DFT results

MgZnO₂ (C2/m), -3% strain applied along the [010] axis; PBEsol on HSE06 bands + SOC; μn (directional avg., T = 300 K) 253.8 cm2/V·s; electron mobility parallel to the applied stress at 300 K 251.8 cm2/V·s; average electron mobility perpendicular to the stress at 300 K 254.7 cm2/V·s
In₂AlBN₄ (I-4), -1% strain applied along the [110] axis; PBEsol on HSE06 bands + SOC; μn (directional avg., T = 300 K) 578.6 cm2/V·s; electron mobility parallel to the applied stress at 300 K 611.1 cm2/V·s; average electron mobility perpendicular to the stress at 300 K 562.3 cm2/V·s; Tr(μh)/3 at T = 300 K 39.97 cm2/V·s; longitudinal hole mobility μh (along the stress, T = 300 K) 42.39 cm2/V·s; average hole mobility perpendicular to the stress at 300 K 38.76 cm2/V·s
InSiCN (P3m1); PBEsol on HSE06 bands + SOC; μn (directional avg., T = 300 K) 833.6 cm2/V·s; basal-plane component of the electron mobility tensor at 300 K 679.0 cm2/V·s; μe along c at 300 K 1143 cm2/V·s; Tr(μh)/3 at T = 300 K 53.36 cm2/V·s; μh (⊥ c, 300 K) 57.16 cm2/V·s; hole mobility μh along [001] at 300 K 45.75 cm2/V·s
chalcopyrite zinc germanium dinitride, +1% biaxial strain parallel to (001); PBEsol on HSE06 bands + SOC; μn (directional avg., T = 300 K) 1084 cm2/V·s; mean mobility of electrons parallel to the strained plane at T = 300 K 1052 cm2/V·s; cross-plane electron mobility (normal to the strained plane, 300 K) 1148 cm2/V·s; Tr(μh)/3 at T = 300 K 111.4 cm2/V·s; average hole drift mobility in the plane of strain at 300 K 82.55 cm2/V·s; out-of-plane hole mobility at 300 K (normal to the strain plane) 169.2 cm2/V·s; vs lab value: ZnGeN2 (phase not stated): electron mobility = 17 cm²/(V s) (298 K, Hall mobility, highest among MOCVD films on sapphire, unintentional n-type 2e18-2e19 cm-3)